{"compound": "GeLiO₄Sc", "space_group": "No. 62", "method": "TASK", "calculated E_gap [eV]": 5.9}
{"compound": "In₃Sn₃Zr₁₀", "space_group": "No. 189", "method": "r2SCAN+rVV10", "calculated E_gap [eV]": 0.0}
{"compound": "Cs₈F₄₈H₈Hg₇Ni", "space_group": "No. 8", "method": "DFT-HSE06", "calculated E_gap [eV]": 1.8}
{"compound": "K2ZrTe3", "space_group": "P21/c", "method": "DFT-HSE06", "calculated E_gap [eV]": 0.8}